Calculated properties

Ru5Pt [P-6m2], Cu substituting for Ru (site 3 of 3), under +1.5% of biaxial strain in the (0001) plane, 1 in 20 | r2SCAN meta-GGA | density of states within about 0.4 eV of the Fermi level: 1.024 states/eV per atom
In3Al3N4As2 [P3m1, trigonal] | r2SCAN meta-GGA | density of states within about 0.4 eV of the Fermi level: 0.056 states/eV per atom
Hf-Au compound HfAu2 [I4/mmm, tetragonal], Nb_Hf, 1-in-9 replacement | DFT (PBEsol) | density of states within about 0.4 eV of the Fermi level: 0.470 states/eV per atom
C14 HfCr2 | r2SCAN meta-GGA | density of states within about 0.4 eV of the Fermi level: 0.747 states/eV per atom
NbSSe [P3m1, trigonal], neutral Cu_i, 36-site supercell | r2SCAN meta-GGA (remark: doubtful) | density of states within about 0.4 eV of the Fermi level: 0.643 states/eV per atom
platinum palladium silicide (Pt3PdSi4) [Pm, monoclinic] | DFT (PBE) | density of states within about 0.4 eV of the Fermi level: 0.246 states/eV per atom
TiCoPtAl [Pmmm] | WC | density of states within about 0.4 eV of the Fermi level: 0.987 states/eV per atom
scandium vanadium nickel nitride (ScV3NiN5) [Amm2, orthorhombic] | DFT (PBEsol) | density of states within about 0.4 eV of the Fermi level: 0.550 states/eV per atom
CoNi2PdGe2Si2 [Pm, monoclinic] | DFT (PBE) | density of states within about 0.4 eV of the Fermi level: 0.344 states/eV per atom | energy of mixing from CoNi3Ge2Si2 and CoPd3Ge2Si2 in the Pm structure: 14.23 meV/atom
TaMoSe3Te [P3m1, trigonal] | DFT-LDA (remark: doubtful) | density of states within about 0.4 eV of the Fermi level: 0.467 states/eV per atom
fluorite-type CoSi2 [Fm-3m], As substituting for Si, 1 in 16 | DFT (PBE) | density of states within about 0.4 eV of the Fermi level: 0.317 states/eV per atom
lanthanum manganese gold silicide (La2Mn3AuSi4) [C222, orthorhombic], Zn_Mn (site 3 of 3), 1-in-9 replacement | r2SCAN meta-GGA | density of states within about 0.4 eV of the Fermi level: 0.476 states/eV per atom | spin polarisation near the Fermi level: -8.24 % | net spin moment of the cell: 22.83 μB | largest spin moment on one atom: 3.487 μB
Ir3Ge7-type Mo3Sb7, Sn_Sb (7-fold site), 1-in-28 replacement | DFT-LDA (remark: doubtful) | density of states within about 0.4 eV of the Fermi level: 0.744 states/eV per atom
MoSiC2 [R3m, rhombohedral], neutral O_i, 28-site supercell | DFT (PBEsol) (remark: doubtful: the average over energy may be far from the value at the Fermi level itself, and can even change the other way) | density of states within about 0.4 eV of the Fermi level: 0.438 states/eV per atom
4H-Ag [P6_3/mmc, hexagonal] | r2SCAN meta-GGA | density of states within about 0.4 eV of the Fermi level: 0.260 states/eV per atom | highest zone-centre vibration of the computed cell: 165.8 cm⁻¹
rock-salt TiN [Fm-3m, cubic], neutral Vac_Ti, 32-site supercell | DFT (PBE) | density of states within about 0.4 eV of the Fermi level: 0.417 states/eV per atom
tantalum niobium sulfide (Ta3NbS8), isolated sheet | DFT (PBEsol) | density of states within about 0.4 eV of the Fermi level: 0.618 states/eV per atom | highest zone-centre vibration of the computed cell: 389.4 cm⁻¹
Ni-Cu-Au-In compound Ni4CuAuIn6 [Immm, orthorhombic] | DFT (PBE) (remark: doubtful: the average over energy may be far from the value at the Fermi level itself, and can even change the other way) | density of states within about 0.4 eV of the Fermi level: 0.480 states/eV per atom
PtTe2 [P-3m1], Bi substituting for Te, 1 in 18 | r2SCAN+D3(BJ) | density of states within about 0.4 eV of the Fermi level: 0.318 states/eV per atom
WMo2TiSe8 [P-6m2] | GFN1-xTB (tight binding) | density of states within about 0.4 eV of the Fermi level: 0.338 states/eV per atom
Ge2SbGaTe5 [P3m1, trigonal], neutral Te_Ga, 36-site supercell | DFT-LDA | density of states within about 0.4 eV of the Fermi level: 0.310 states/eV per atom
zirconium titanium tantalum nitride (ZrTi2Ta2N5) [Immm, orthorhombic] | SCAN | density of states within about 0.4 eV of the Fermi level: 0.437 states/eV per atom
hafnium tantalum selenide (HfTaSe4), isolated sheet | DFT (PBEsol) | density of states within about 0.4 eV of the Fermi level: 0.372 states/eV per atom
iridium palladium zinc boride (Ir2PdZnB2) [Cc, monoclinic] | rSCAN | density of states within about 0.4 eV of the Fermi level: 0.261 states/eV per atom